Calculated properties

Crystal & Case & Method & Remark & net Pt GPC at 200 °C [atoms/nm²] \\
\hline
thermal ALD of Pt on Pt(111) from Pt(CH3)2(CO)2, then H2O2 & doses: 10 Pa for 2 s then 100 Pa for 10 s, with 5 s purges & a mean-field microkinetic model on RPBE//rev-vdW-DF2 (worse than guessing on published processes) & this model missed its lab check; the model has no sink for the precursor's carbon, so any that stays limits growth; saturation is unsure, as dense layers rebuild the surface; self-limited growth, with solid C favoured & 2.1 \\